Calculated properties

Q: What does GLLB-SC give for ordered PbZr0.5Hf0.5O3 (R3m) (+0.8% axial strain in the [0001] direction)?
A: The conduction-band effective mass is 0.41 m₀.

Task: estimate the PBE+D3(BJ) result for SnPtS4 (C2/m) (+1.5% uniaxial strain along [001]).
Answer: V/N 20.9 Å3/atom

Q: What does MS2 give for ScInAl2N4 (P1) (P1 order with 67% unlike pairs)?
A: The calculated VBM–CBM gap is 2.37 eV.

Q: What does PET-OMat-S (machine-learned potential) give for ordered TiGa0.5Al0.5 (Cmmm) (+1.5% axial strain in the [010] direction)?
A: The V/N is 16.0 Å3/atom.

Q: What does revPBE give for NaLaSn2O6 (I-42m)?
A: The calculated VBM–CBM gap is 1.79 eV.

Q: What does DFT (PBE) give for In3Sn (Cmmm)?
A: The ΔH_f is 0.01 eV/atom.

Task: estimate the DFT (PBE) result for ordered KTa0.5Nb0.5O3 (Fm-3m) (remark: doubtful: it includes the strain energy of another functional's geometry).
Answer: ΔH_f -2.57 eV/atom

Task: estimate the DFT (r2SCAN) result for Ti3Ga (P4/mmm).
Answer: ΔH_f -0.26 eV/atom